At the r2SCAN+U+rVV10 level, rhombohedral MnMg$_3$Br$_8$ (R-3m, no. 166) shows a distance to the next valence band of its spin of 0.23 eV.
At the r²SCAN level, monoclinic RhSr$_2$TeO$_6$ (C2/m, no. 12) shows an electron mass (along b) of 14 m_e, an electron mass (at 5° from c) of 18 m_e and an electron mass (at 5° from the normal to the bc plane) of 49 m_e.
At the r²SCAN level, monoclinic Fe$_2$Ac$_2$Si$_2$C (C2/m, no. 12) shows a volume of 20.1 Å³/atom.
At the r²SCAN level, rhombohedral Ga$_2$ZnPtSc$_4$ (R-3m, no. 166) shows a states at the Fermi level per eV per atom of its element (Sc 3d) of 0.55, a states at the Fermi level per eV per atom of its element (Pt 5d) of 0.30, a states at the Fermi level per eV per atom of its element (Zn 3d) of 0.008, a states at the Fermi level per eV per atom of its element (Ga 4s) of 0.029 and a states at the Fermi level per eV per atom of its element (Ga 4p) of 0.20.
At the r²SCAN level, orthorhombic ReInBa$_4$O$_8$ (Cmmm, no. 65) shows a nearest neighbours (Re–O) of 1.97 Å, a nearest neighbours (In–O) of 2.13 Å and a nearest neighbours (Ba–O) of 2.58 Å.
According to r²SCAN, orthorhombic AlGa$_5$Rh$_6$ (Immm, no. 71) has an absorption of a small sphere in water (400 to 700 nm) of 15 μm²/μm³ and an absorption of a small sphere in water (700 to 1350 nm) of 7.8 μm²/μm³.
At the r2SCAN+U shifted to the HSE06 gap level, K4CoO4 (P42/nmc) shows a refractive index at long wavelengths of 1.79, an electronic permittivity of 3.20, a refractive index at 589 nm of 1.87, a birefringence at long wavelengths of 0.017, a birefringence at 589 nm of 0.021 and a Abbe number of 11.
According to r2SCAN+U, MnSeO4 (Cmcm) has a bulk over shear modulus of 1.92, a longitudinal sound speed of 5.02 km/s, a transverse sound speed of 2.78 km/s, a mean sound speed of 3.10 km/s, a Debye temperature of 391 K and a minimum lattice thermal conductivity of 1.1 W/(m K).
According to r²SCAN, trigonal NbSrSbO$_6$ (P-31c, no. 163) has a bulk modulus of 99 GPa.
According to r2SCAN+rVV10 shifted to the HSE06 gap, monoclinic SiS$_2$O$_8$ (C2/m, no. 12) has an onset of direct absorption at 1 per μm of 8.42 eV, a calculated onset above band gap of 1.03 eV, an onset of direct absorption at 10 per μm of 8.87 eV, a direct absorption at 589 nm of 0.00 per μm and an efficiency of an ideal solar cell 0.5 μm thick by direct absorption of 0.0 %.
At the r²SCAN level, orthorhombic Ga$_6$InZn$_6$ (Immm, no. 71) shows a volume of 17.1 Å³/atom.
According to r2SCAN+rVV10 shifted to the HSE06 gap, rhombohedral ScAgTe$_2$ (R3m, no. 160) has a refractive index at 589 nm (across c) of 4.17 and a refractive index at 589 nm (along c) of 4.16.